CaTl2Br4(001) in C2/m, 15.8 Å film
functional: r2SCAN
γ_surf: 0.1 J m-2

Rb3AuSn4(100) in Pmmn, 14.1 Å film
functional: MACE-MPA-0+D3(BJ) (machine-learned potential)
γ_surf: 0.3 J m-2